First-principles data

Q: What does r2SCAN+rVV10 give for hexafluorobutadiene adsorbed on Si(111), with one Cl on each top Si atom (coverage 0.87 × 10¹⁴ cm⁻², molecular state)?
A: The closest nonbonded contact between adsorbate C and surface Cl is 3.34 Å.